First-principles data

sixfold-coordinated site on GaF3(01-12), reaction Ga* + F* + Sn(acac)2(g) → Ga(acac)* + SnF(acac)(g) at a top Ga atom (originally bonded to 6 F), 2.01 nm² cell | HSE06-D3(BJ)//r2SCAN+rVV10 (remark: not checked against measurements) | reaction energy for uptake of the ligand -1.39 eV
β-Si3N4(10-10) with 4.5 NH2 and 4.5 NH per nm², etch step (*N)3Si(NH2) + HF(g) + HF(g) → (*N)2SiF(NH2) + *NH + HF(g) (HF breaking the Si-N back bond, with a second HF as the proton's relay), 1.32 nm² cell | HSE06-D3(BJ)//r2SCAN+rVV10 (remark: not checked against measurements) | ΔE (separated reactants → separated products) -0.31 eV | E(separated products) − E(separated reactants) at the best site found -0.64 eV | reaction energy before product desorption (relative to isolated reactants) -1.19 eV
gaseous Si2HCl5, name: pentachlorodisilane | r2SCAN-D4//ωB97X-D3(BJ) | IE_ad 9.40 eV
decomposition of surface-bound NH3 to surface-bound NH2 and H on Ru(0001) with 5.9 coadsorbed NH per nm², 1.02 nm² cell | optB88-vdW//rev-vdW-DF2 (remark: not checked against measurements; the layer rearranges into a lower form than its reference) | ΔrE for separately adsorbed species -0.11 eV
C6H6/C54-TiSi2(131) adlayer (Si/Ti-terminated substrate, axes a < b < c), 1.84 nm² cell | rev-vdW-DF2 | work function at a coverage of 2.2 per nm² 3.33 eV | layer-averaged Bader charge of the adsorbates at a surface density of 2.2 nm⁻² -0.23 e | work function at a coverage of 2.7 per nm² 3.16 eV | layer-averaged Bader charge of the adsorbates at a surface density of 2.7 nm⁻² -0.19 e
gaseous FeCl3 | PBE0-D3(BJ) | dipole moment μ 0.00 D | E(HOMO) -9.17 eV | calculated frontier orbital energy gap 4.22 eV | E_ZPVE 9.7 kJ/mol | entropy at 298 K and standard pressure 342 J/(mol K) | ω of the strongest IR band (harmonic) 475 1/cm
gas-phase dissociation (SiMe2O)3 → C5H15O3Si3 (SMILES C[Si]1O[Si](C)(C)O[Si](C)(C)O1) + CH3, parent molecule: hexamethylcyclotrisiloxane | ωB97M-V//ωB97X-D3(BJ) (remark: not checked against measurements) | bond strength (BDE, 0 K) 4.18 eV
H atom transfer from adsorbed CH3C(C)CH3 to the Si-terminated Mo5Si3(110) surface, leaving CH3C(C)CH2* | rev-vdW-DF2 (remark: this method missed its lab check) | transition-state energy relative to the adsorbed reactant 1.03 eV
gas-phase dissociative electron attachment e⁻ + Cu(CO)2 → Cu(CO)⁻ (as loosely held pieces) + CO | B2GP-PLYP-D3(BJ)//ωB97X-D3(BJ) (remark: not checked against measurements; a ground state's spin is unsure) | reaction threshold energy from thermochemistry at 0 K 0.56 eV
TaN [P-6m2], WC-type structure, in compression along [0001], other stresses relaxed | r2SCAN (remark: past the first instability in r2SCAN) | ρv² of the softest acoustic phonon as q → 0 (compressive strain ε = 22%) -65.3 GPa | ρv² of the softest acoustic phonon as q → 0 (compressive strain ε = 24%) -153.8 GPa
4H-SiC [P6_3mc, #186], vacancy–oxygen defect pair (VSi–OC), 4H polytype, charge 0, spin 1, on the hexagonal site of C and the quasi-cubic site of Si, about Cs symmetry, nucleus: C with 3 Si at 1.82 to 1.83 Å, 3.3 Å from the atom with the most spin | HSE06 | A_iso(¹³C) 66.2 MHz | ¹³C anisotropic hyperfine parameter b (A∥ = a + 2b) 18.6 MHz | atomic spin population (Voronoi partitioning) 0.429 electrons | s-projected spin magnetization within the atom's PAW sphere 0.025 electrons | p contribution to the site's PAW-sphere spin magnetisation 0.216 electrons
the reaction Ti(CH3CH(CH3)O)4(g) + 3/2 [AlCl3]2(g) + 5/2 H2(g) → Al3Ti(s) + 4 CH3C(CH3)O(g) + 9 HCl(g) | optB88-vdW//rev-vdW-DF2 (remark: this method missed its lab check, putting depositions too far uphill) | electronic reaction energy ΔEr 17.63 eV | ΔG_rxn (200 °C, each gas at 1 bar) 11.03 eV | ΔG_rxn (300 °C, each gas at 1 bar) 9.81 eV | ΔG_rxn (400 °C, each gas at 1 bar) 8.60 eV
wurtzite AlN, gallium substitutional on aluminum (GaAl), neutral, 1e20 defects/cm³, averaged over directions | PBEsol (partly with r2SCAN force constants) + T-matrix and Boltzmann transport (remark: the same calculation in r2SCAN missed its lab check) | kL (T = 300 K, boundary scattering length 20 nm) 29.7 W/m·K | kL (T = 300 K, boundary scattering length 100 nm) 63.7 W/m·K | kL (T = 300 K, boundary scattering length 1000 nm) 109 W/m·K
NiSi [Pnma, #62], F bound to the Ni vacancy, F next to 2 Si, including the vacancy's formation, F taken from F2 gas, removed Ni referred to the pure element | RPBE on rescaled r2SCAN geometries (remark: not checked against measurements) | solution energy without ZPE correction 1.04 eV | energy of solution corrected for zero-point vibrations using r2SCAN frequencies 1.06 eV
hydroxylated HfO2 (monoclinic) (-111), 2.3 terminal + 2.3 bridging OH/nm^2, reaction O-H* + SiH3(NSi2H6) → O-SiH3* + disilazane (first ligand exchange), 1.31 nm² cell | rev-vdW-DF2//r2SCAN+rVV10 (remark: r2SCAN+rVV10 missed its lab check on barriers; a more strongly bound state lies off this path; other bonds change too) | energy barrier measured from the adsorbed state 0.35 eV
W [Im-3m], in compression along [110], other stresses relaxed | r2SCAN | energy increase ΔE over the unstrained state at 0.8% compressive strain 1.3 meV atom⁻¹ | energy increase ΔE over the unstrained state at 2% compressive strain 8.4 meV atom⁻¹ | energy increase ΔE over the unstrained state at 4% compressive strain 34.1 meV atom⁻¹ | energy increase ΔE over the unstrained state at 6% compressive strain 77.4 meV atom⁻¹ | energy increase ΔE over the unstrained state at 8% compressive strain 138.6 meV atom⁻¹ | energy increase ΔE over the unstrained state at 10% compressive strain 215.0 meV atom⁻¹
the gas-phase dissociative ionization e⁻ + SiHCl2Br → SiHCl2 + Br⁺ + 2 e⁻ | r2SCAN-D4//ωB97X-D3(BJ) (remark: not checked against measurements) | reaction threshold energy from thermochemistry at 0 K 15.70 eV
gaseous Mo(PhEt), name: (ethylbenzene)molybdenum | ωB97X-D3(BJ) | net Hirshfeld charge on the Mo atom 0.41 e | Hirshfeld charge on the ethylbenzene ligand -0.41 e
non-crystalline In-Zn oxide of metal composition In:Zn = 1:2, O atom (bonded to 2 In and 3 Zn; 3.41 Å from the defect) at interstitial H (charge -1; as a hydroxyl; nearest metals Zn at 2.5 Å, Zn at 2.5 Å, Zn at 2.6 Å, Zn at 2.6 Å and In at 2.7 Å) | r2SCAN (remark: not checked against measurements; a learned potential made the glass; it may ionize in a larger cell; metals trap two of the electrons, and in HSE06 such forms are almost never as stable as charge +1; without the cell's charged background, about 0.2 eV higher per unit of positive charge; with the core hole its sign may differ) | initial-state contribution to the O 1s binding energy shift from the average over O atoms in the defect-free film -0.30 eV | initial-state O 1s core-level binding energy shift relative to the same atom in the defect-free structure -0.32 eV
OH* → H* + O* on O-precovered Rh(111) (9.9 O atoms/nm²), 1.01 nm² cell | harmonic transition-state theory on rev-vdW-DF2 (remark: this method missed its lab check on clean surfaces' barriers; the layer rearranges into a higher form than its reference, and a lower one may exist; the search may have missed a lower arrangement of the layer; the products may have a lower form, or attract) | log10 of the site-normalized backward rate constant in s⁻¹ at unit coverages, 300 °C 8.8
polar orthorhombic Pca2_1 phase of HfO2 with 12.5% of its cations replaced by Al plane by plane in adjacent planes normal to its a axis and 3.12% of its O sites vacant for charge compensation, stress-free, Hf28Al4O62 cell | r2SCAN+rVV10 | V/N_cation 32.88 Å^3 | mean polar off-site displacement of the anion sublattice from fluorite 0.184 Å
Li adsorbed on free-standing monolayer 1T-SnS2 | rev-vdW-DF2 (remark: a shallow level, mostly set by the cell's size; depends on the cell's size; such values missed their lab check) | (+1/0) level relative to the valence band maximum 1.10 eV | (+1/0) level's depth below the conduction band minimum 0.39 eV | ε(+1/0) − E_vac -5.85 eV
β-Ga2O3 [C2/m, #12], manganese interstitial (Mn_i), in the lowest form on its migration path | PBEsol (remark: a rival form or path lies close; the supercell may bias an open shell's anisotropy; not checked against measurements) | algebraically smallest eigenvalue of Pij, the elastic dipole tensor, in the +3 charge state with EF at the valence-band edge (positive if the crystal expands) 14.1 eV | intermediate principal value of the elastic dipole tensor (positive = expansive) for charge state +3, Fermi level at the VBM 16.2 eV | largest eigenvalue of the defect force-dipole tensor at charge +3, with the Fermi level at the valence band edge (positive when the defect expands the lattice) 21.0 eV
wurtzite GaN [P63mc], interstitial O | DD-RSH-CAM | minimum O–N interatomic distance in charge state +1 1.34 Å | minimum O–N interatomic distance in charge state 0 1.44 Å | minimum O–Ga interatomic distance in charge state -2 1.86 Å